- SiO2 on Si(001) (model 2), Si atom (bonded to 1 O at 1.61 Å, 1 Cl at 2.26 Å and 2 Si at 2.39 to 2.40 Å; bonded to the added Cl; 1.5 Å into the Si from the interface) at a regular Si-Si bond with added Cl (charge +1; 1.5 Å into the Si from the interface) in a stack: PBEsol ΔSCF on HSE06 geometries (remark: atoms' shifts narrowly missed their lab check; one small model of the interface; the named bond stays whole, and another breaks; the frozen core made Si's shifts 12% too large in test molecules) Si 2p CLS vs. the average BE inside defect-free Si 2.17 eV, Si 2p initial-state shift with respect to the average binding energy in the interior of the silicon without the defect 1.79 eV, final-state component of the Si 2p CLS (vs. defect-free Si interior average) 0.38 eV
- bare Ru(0001) surface, reaction AlEt3 → AlEt2* + Et* (AlEt3 = triethylaluminium) at a full inhibitor layer of (dimethylamino)trimethylsilane (bound by SiMe3(NMe2) → SiC5H14N* + ½ H2; 1.9 per nm²), less one molecule per cell,, 1.57 nm² cell: optB88-vdW//r²SCAN+rVV10 (remark: not checked against measurements; other bonds change too) energy change of reaction from isolated reactants to adsorbed products -2.34 eV
- Σ3 (55-1)/(117) [1-10] asymmetric tilt grain boundary in iridium, fcc phase: r²SCAN + Landauer transport (remark: this method missed its lab check) RA 0.438 fΩ m², mean reflection coefficient for electrons arriving from the (55-1) grain 46.5 %, mean reflection coefficient for electrons arriving from the (117) grain 47.3 %, Landauer G/A 1.072 ×10¹⁵ S/m²
- amorphous In-Ga-Zn oxide (In:Ga:Zn = 2:1:2), H atom (neighbours In at 1.74 Å (which has 4 O); nearest O at 2.67 and 2.82 Å) at an O vacancy holding one H (charge -1; as H on metal; the missing O was bonded to 3 In; nearest metals In at 2.1 Å, In at 2.1 Å, In at 2.2 Å, Ga at 3.3 Å and In at 3.3 Å): LAK on r²SCAN geometries (remark: such values missed their lab check, which had only other elements; a learned potential made the glass; metals trap two of the electrons, and in HSE06 such forms are almost never as stable as charge +1) ²H C_Q 0.064 MHz, quadrupolar asymmetry parameter η_Q 0.06
- non-crystalline Ga-Zn oxide of metal composition Ga:Zn = 2:1, H atom (of a hydroxyl; nearest O at 0.985 and 1.81 Å; its O has Ga at 1.92 Å (which has 4 O), Zn at 2.01 Å (4 O), Zn at 2.18 Å (4 O)) at interstitial H (charge +1; as a hydroxyl; nearest metals Ga at 2.4 Å, Zn at 2.5 Å, Ga at 2.7 Å, Ga at 2.8 Å and Zn at 2.8 Å): LAK on r²SCAN geometries (remark: such values missed their lab check, which had only other elements; a learned potential made the glass) ²H C_Q 0.232 MHz, quadrupolar asymmetry parameter η_Q 0.06
- two-atom system of uncharged Na and Fe in free space, lowest electronic state found: scalar-relativistic r²SCAN energy difference ΔE between the second-lowest and lowest electronic configurations found at a separation of 0.15 Å 0.66 eV, energy difference ΔE between the second-lowest and lowest electronic configurations found at a separation of 0.6 Å 0.37 eV, energy difference ΔE between the second-lowest and lowest electronic configurations found at a separation of 0.7 Å 0.44 eV, energy difference ΔE between the second-lowest and lowest electronic configurations found at a separation of 1 Å 0.29 eV, energy difference ΔE between the second-lowest and lowest electronic configurations found at a separation of 1.1 Å 0.29 eV, energy difference ΔE between the second-lowest and lowest electronic configurations found at a separation of 1.2 Å 0.54 eV
- h-BN in P6_3/mmc, F_{i}: r²SCAN+rVV10 with HSE06 band edges + a polaron self-interaction correction (remark: a lower state may be missing; the host's gap may be too narrow) acceptor ionization energy (0/−) 1.42 eV, (0/−) CTL below the CBM 4.09 eV
- amorphous In-Ga-Zn-O (In:Ga:Zn = 1:1:4), Zn atom (neighbours O at 2.02, 2.04, 2.08, 2.13, 2.35 and 2.36 Å; nearest metal Zn at 2.71 Å; 2.47 Å from the defect) at interstitial H (charge +1; as a hydroxyl; nearest metals Zn at 2.4 Å, Zn at 2.4 Å, Zn at 2.5 Å, Zn at 2.7 Å and Zn at 2.8 Å): HSE06 ΔSCF on r²SCAN geometries (remark: not checked against measurements; a learned potential made the glass; without the cell's charged background, about 0.2 eV higher per unit of positive charge) core-electron binding energy shift ΔCEBE of Zn 2p from the Zn mean in the defect-free film -0.40 eV
- reaction RuCp2* + H* → Ru(Cp)* + CpH* on Ru/Si-terminated CsCl-type RuSi(110): RPBE//rev-vdW-DF2 (remark: the path may rise further; only an estimate, as no saddle converged) E_act vs. separately adsorbed reactants 0.08 eV
- amorphous Si3N4 with 4.3 NH2 and 4.3 NH per nm², reaction N-H* + Si(nPr)(OMe)3 → N-Si(nPr)(OMe)2* + MeOH (Si(nPr)(OMe)3 = trimethoxy(propyl)silane), 1.16 nm² cell, gas at 10 Pa: transition-state theory on r²SCAN+rVV10 (remark: this method missed its lab check on sticking probabilities; its edge-sharing tetrahedra may be unusually reactive; one patch of a glass that a learned potential made; the slab has a lower form) log10 of the site-normalised net rate (s⁻¹) at 150 °C, parallel reactions not considered -10.3, log10 of the site-normalised net rate (s⁻¹) at 250 °C, parallel reactions not considered -9.2, log10 of the site-normalised net rate (s⁻¹) at 350 °C, parallel reactions not considered -8.5, log10 of the site-normalised net rate (s⁻¹) at 450 °C, parallel reactions not considered -7.9
- amorphous In-Ga-Zn oxide (In:Ga:Zn = 1:3:6), Zn atom (bonded to 4 O; 2.09 Å from the defect) at an O vacancy (charge 0; the missing O was bonded to 1 Ga and 3 Zn; nearest metals Zn at 2.1 Å, Zn at 2.1 Å, Zn at 2.5 Å, Ga at 2.6 Å and Ga at 3.1 Å): r²SCAN (remark: such values missed their lab check; a learned potential made the glass) ⁶⁷Zn quadrupolar coupling constant C_Q 40.7 MHz, quadrupolar asymmetry parameter η_Q 0.76
- P21/c phase of Hf0.5Zr0.5O2, clamped to the polar phase's (111) plane at -1% biaxial strain, in its own lowest orientation, one quasi-random Hf16Zr16O64 cell: HSE06 on r²SCAN+rVV10 geometries (remark: not checked against measurements; the monoclinic phase is strongly distorted) calculated E_gap 6.0 eV